## Sn<sub>3</sub>Ir<sub>2</sub>Fe (space group Cmmm, No. 65)
AM05 results
magnetic moment per atom: 0.28 μB/atom

## WSeTe (space group R3m)
GW (G0W0 from PBE) results
calculated E<sub>gap</sub>: 0.98 eV

## PbS<sub>2</sub>O<sub>5</sub> (space group P2<sub>1</sub>/c, No. 14)
DFT-PBEsol results
E<sub>f</sub>: -1.22 eV/atom

## scheelite-type ReAgO<sub>4</sub>
WC results
electron band mass: 0.99 m₀